Simulation summary

10 µm of 3C-AlN, doped to 2e15 cm⁻³ | PBE bands corrected to HSE06 with PBE electron-phonon scattering, in energy-diffusion and device equations | reverse breakdown voltage VBR 3570 V